With GGA-PBEsol, we obtain for diffusion of the interstitial O along the Σ3 (111)[1-10] symmetric tilt grain boundary in CsCl-type RuAl (remark: not checked against measurements) a segregation energy relative to the same defect in bulk RuAl (negative = favourable) of -0.89 eV.